Calculated properties

We ran SG4 on WAg3 (space group Pmmm) and found that its heat of formation is 0.56 eV/atom.

We ran PBEsol on BaFeRhP2 (space group I-4m2) (remark: without LO-TO splitting) and found that its highest-frequency Γ mode without LO–TO splitting is 405 1/cm.

When Sc2GaAl3N6 (space group P3m1) is calculated with HSE06, the calculated band gap is 2.23 eV.

When Cd2GeTe4 (space group I-4) is calculated with WC (remark: without LO-TO splitting), the highest-frequency Γ mode without LO–TO splitting is 223 1/cm.

When SiO2 (space group P1) is calculated with N12, the calculated band gap is 6.18 eV. In the lab, SiO2 (phase not stated) shows a band gap of 9.0 eV (300 K).

When Pb2Sn2SSe3 (space group Pmm2) (+1.5% uniaxial strain along [010], other dimensions held) is calculated with PET-OMat-S (machine-learned potential), the lowest zone-centre optic mode frequency (negative when imaginary) is -98.07 1/cm.

We ran LDA on SrMgAgAl2 (space group Imm2) and found that its calculated band gap is 0.00 eV.

When fcc Ir (space group Fm-3m) (-1.6% (111) biaxial strain) is calculated with vdW-DF2, the ρ0λ within the basal plane is 3.923 10⁻¹⁶ Ω m², the product of resistivity and electron mean free path along the c direction is 3.760 10⁻¹⁶ Ω m², the strain energy is 15.26 meV/atom and the mean in-plane stress σ∥ (positive = tensile) is -10.00 GPa.

When BaSrAg2Ga2 (space group P-3m1) is calculated with MACE-MPA-0 (machine-learned potential) (remark: without LO-TO splitting), the highest-frequency Γ mode without LO–TO splitting is 134 1/cm.

When Cd3Zn2S4Te (space group Imm2) is calculated with optPBE-vdW, the heat of formation is -0.70 eV/atom.

When Fr2K2OBrCl (space group I4mm) is calculated with HSE06, the heat of formation is -1.55 eV/atom.

When V2PdCu (space group P4/mmm) is calculated with PBEsol, the Debye temperature derived from elastic moduli is 451.4 K.